{"formula": "monoclinic La₄N₂Se₃", "sg": "C2/c, no. 15", "case": "vacancy on the N sublattice", "xc": "HSE06", "(+3/+2) defect level above the top of the valence band [eV]": 1.15, "(+3/+2) defect level below the bottom of the conduction band [eV]": 1.24, "(+2/+1) defect level above the top of the valence band [eV]": 2.10, "(+2/+1) defect level below the bottom of the conduction band [eV]": 0.29}
{"formula": "LiNbO3-type zinc tin trioxide", "case": "native O interstitial", "xc": "HSE06", "(+1/0) defect level above the top of the valence band [eV]": 1.12, "(+1/0) defect level below the bottom of the conduction band [eV]": 2.03, "(0/-2) defect level above the top of the valence band [eV]": 2.73, "(0/-2) defect level below the bottom of the conduction band [eV]": 0.42}
{"formula": "Ba2SmOsO6", "sg": "Fm-3m", "case": "(111) surface, ending in half a plane of Sm over Ba, from the bulk band edges", "xc": "r²SCAN", "remark": "The ionisation energy lies outside the usual range, so it may be wrong; 4f levels left out", "E_vac − E_VBM [eV]": 1.6}
{"formula": "α-quartz SiO2", "sg": "P3221", "case": "Ga on Si's site next to Ga on Si's site", "xc": "HSE06", "remark": "shallow levels aren't counted", "most negative thermodynamically stable charge state [e]": -2}
{"formula": "monoclinic InCrO₄F(001)", "sg": "C2/m, no. 12", "case": "outermost layer O, subsurface Cr", "xc": "r²SCAN", "position of filled surface states above the valence band edge [eV]": 0.54, "isotropic surface stress f (tensile positive) [N/m]": 1.2}
{"formula": "tetragonal MnFe₄SiB₂(001)", "sg": "I4/mcm, no. 140", "case": "outermost layer a half-occupied layer of Si, subsurface 2 Fe", "xc": "r²SCAN", "work function Φ [eV]": 4.7}
{"formula": "orthorhombic Cs₃HgBr₅(011)", "sg": "Pnma, no. 62", "case": "outermost layer Br, subsurface Br and Hg, from the bulk band edges", "xc": "r2SCAN+rVV10", "electron affinity χ [eV]": 3.9}
{"formula": "tetragonal Ba₂ZnF₆", "sg": "I4/mmm, no. 139", "case": "vacancy on the Ba sublattice", "xc": "r2SCAN with HSE06 band edges", "remark": "further charges may be stable", "zero-phonon energy for electron capture at a centre of charge -1 [eV]": 5.41, "lattice relaxation energy for electron capture by the -1 charge state [eV]": 3.07, "average vibrational quantum for electron capture by a centre of charge -1 [meV]": 21, "lower bound on the HR factor for electron capture at charge -1": 145.9, "classical electron capture barrier for charge state -1 [eV]": 0.45, "emission peak energy for radiative electron capture in charge state -1 [eV]": 2.34}
{"formula": "orthorhombic Mg₂GeSiN₄", "sg": "Pmn2₁, no. 31", "case": "vacancy on the Ge sublattice, growth conditions most conducive to defect formation", "xc": "r2SCAN with HSE06 band edges", "formation energy (charge -3, Fermi level at VBM) [eV]": 14.60, "formation energy (charge -4, Fermi level at VBM) [eV]": 18.14}
{"formula": "tetragonal MgPt₅Ge(112)", "sg": "P4/mmm, no. 123", "case": "outermost layer 2 Pt, subsurface MgPtGe", "xc": "r²SCAN", "specific surface energy [J/m^2]": 1.6}
{"formula": "hexagonal BaZn(CO₃)F₂", "sg": "P6₃/m, no. 176", "case": "substitutional N on the O site", "xc": "r2SCAN with HSE06 band edges", "remark": "further charges may be stable", "number of unpaired spins in charge state 0": 1, "number of unpaired spins in charge state -1": 0.00}
{"formula": "HfCo₀.₂₆₇Rh₀.₇₃₃", "sg": "Pm3̄m, no. 221", "case": "randomly mixed alloy", "xc": "r²SCAN", "volume [Å3/atom]": 17}
{"formula": "trigonal BaMg₂Bi₂", "sg": "P3̄m1, no. 164", "case": "substitutional O on the Bi site", "xc": "r2SCAN+rVV10 with HSE06 band edges", "number of unpaired spins in charge state +1": 0.00, "number of unpaired spins in charge state 0": 1, "number of unpaired spins in charge state -1": 0.00}
{"formula": "orthorhombic Gd₃NbO₇", "sg": "C222₁, no. 20", "case": "neutral vacancy on the Gd sublattice, Gd-rich chemical potential, lattice site 8c, frac. coords. [0.23, 0.27, 0.76]", "xc": "r²SCAN", "unrelaxed formation energy E_f [eV]": 15.26, "net magnetic moment change Δμ [Bohr magnetons]": 6}
{"formula": "orthorhombic GeS2", "sg": "Fdd2", "case": "(100) surface, ending in half a plane of Ge over S", "xc": "r2SCAN+rVV10", "specific surface energy [J/m^2]": 0.6}
{"formula": "tetragonal ordered Mg₀.₅Zn₁.₅Hf(100)", "sg": "P4/mmm, no. 123", "case": "outermost layer a half-occupied layer of Zn, subsurface MgHf₂", "xc": "r²SCAN", "specific surface energy [J/m^2]": 1.7}